Calculated properties

[PET-OMAD-S (machine-learned potential)] ZnAl2SnN4 (I-4, no. 82): C44 = 121.5 GPa, νH = 0.285, polycrystalline longitudinal sound velocity = 7.381 km s⁻¹, isotropic aggregate VS = 4.046 km s⁻¹, elastic Debye temperature θD = 589.2 K